Calculated properties

Na at the coincidence interface of Cu(111) with bcc Ta(110), one solute atom per 0.78 nm², matched at 14:10 surface cells, rotated by 10.2°, Ta strained by 3.1% and -2.7% by RPBE (remark: not checked against measurements; an idealized interface, with no sites tried inside the Ta) => segregation energy at the preferred site with respect to the substitutional position in bulk Cu (negative = exothermic) -0.33 eV
Zr at the fcc Cu Σ9 (114)[1-10] symmetric tilt GB, substituting for Cu 0.6 Å from the boundary plane, one solute atom per 1.08 nm² by r2SCAN meta-GGA (remark: this method missed its lab check) => impurity segregation energy with respect to the substitutional position in bulk Cu (negative = attractive) -0.03 eV
Ge at the coincidence heterointerface formed by Ta-terminated trigonal Ta2N(0001) and Cu(111), substituting for Cu 1.0 Å from the interface plane, one solute atom per 0.72 nm², matched at 13:9 surface cells, rotated by 13.9°, Ta2N strained by -1.2% and -1.2% by r2SCAN meta-GGA (remark: not checked against measurements; an idealized interface, with no sites tried inside the Ta2N) => impurity segregation energy with respect to the substitutional position in bulk Cu (negative = attractive) -0.33 eV
Si segregated to the coincidence interface between Cu(111) and Al-terminated wurtzite AlN(0001), substituting on the most compressed Cu site, one solute atom per 0.72 nm², matched at 13:9 surface cells, rotated by 13.9°, AlN strained by -2.2% and -2.2% by r2SCAN meta-GGA (remark: not checked against measurements; an idealized interface, with no sites tried inside the AlN) => impurity segregation energy with respect to the substitutional position in bulk Cu (negative = attractive) 0.05 eV
Sc at the coincidence interface of Cu(111) with N-terminated TiN(111), substituting for Cu 0.5 Å from the interface plane, one solute atom per 0.66 nm², matched at 4:3 surface cells, rotated by 30°, TiN strained by -2.4% and -2.4% by r2SCAN meta-GGA (remark: not checked against measurements; an idealized interface, with no sites tried inside the TiN; the two sides sheared, so it depends on the coverage) => impurity segregation energy with respect to the substitutional position in bulk Cu (negative = attractive) -2.46 eV